Calculated properties

| Crystal | Space group | System | Method | Remark | Result |
|---|---|---|---|---|---|
| Ga4AlInN2As4 | P1, #1 | - | HSE06 | - | mean atomic volume 19.1 Å3/atom |
| BaMg2Cu2 | I4/mmm, #139 | uniaxially strained by -0.75% along [001] | PBEsol | - | calculated E_gap 0.00 eV |
| Rb2CrBr4 | I4/mmm, #139 | lattice fixed to that of Rb2CrCl4 | PBEsol | without LO-TO splitting | maximum zone-center phonon frequency (no LO-TO splitting) 286 cm-1 |
| HfV3P2 | I4mm | +0.75% biaxial strain in the (110) plane | HSE06 | - | mean atomic volume 14.0 Å3/atom |
| RuGe | P6/mmm, #191 | - | MACE-MPA-0 (machine-learned potential) | - | frequency of the lowest Γ-point optical mode (negative values denote imaginary frequencies) -117.9 cm-1 |
| Hf3TiSn2 | Fmm2, #42 | - | r2SCAN | - | bulk modulus 118 GPa |
| WRu2Ni | I4/mmm | - | PBEsol | - | mean atomic volume 13.3 Å3/atom |
| CsMg4PAs2 | P4/mmm, #123 | +2% equibiaxial strain in (100) | r²SCAN+SOC | - | strain energy Es 4.620 meV per atom; average in-plane normal stress (+ tensile, − compressive) 1.353 GPa |